Simulation summary

PBEsol predicts that a (110) film of InP (t ≈ 8 Å, outermost P atoms replaced with As) has an ionization potential of 4.93 eV.

LDA gives MgCd₂PAs (11-20) [P3m1] (8.4 Å slab) an electron affinity of 4.62 eV.

PET-MAD-S 1.6+D3(BJ) (machine-learned potential) predicts that a neutral vacancy on the Te sublattice in BeZn₂S₂Te [Imm2] (30-site supercell, all Δμ = 0 relative to the elemental phases) has a formation energy of 2.57 eV.

HSE06 predicts that the (11-20) surface of GaAl2Sb3 [P3m1] (8.7 Å film) has a calculated smallest direct gap of 1.649 eV.

PBE predicts that the (11-20) surface of Ga2Al3As5 [R3m] (6.1 Å film) has an ionization potential of 5.21 eV.

PBEsol predicts that AgInTe₂ [R3m] has a lattice constant a of 4.578 Å, a lattice constant c of 21.98 Å, a density of 5.966 g/cm³, a mean distance to the nearest neighbour of 2.742 Å and a shortest distance between two atoms of 2.700 Å. Experiment gives AgInTe2 (chalcopyrite, I-42d) a density of 6.12 g/cm³ (X-ray).

PET-OMAD-S (machine-learned potential) predicts that PdF₄ (100) [I4₁md] (9.9 Å slab) has a surface energy of 0.65 J/m².

PBEsol predicts that TiGeO₄ (100) [Pmn2₁] (5.8 Å slab) has an ionization potential of 7.97 eV.